Compound & Method & Remark & Thermochemical reaction threshold ΔE(0 K) [eV] \\
\hline
gas-phase dissociative ionization e⁻ + TiCl(NMe2) → Ti(NMe2)⁺ + Cl + 2 e⁻ & CCSD(T)//ωB97X-D3(BJ) & not checked against measurements & 11.15 \\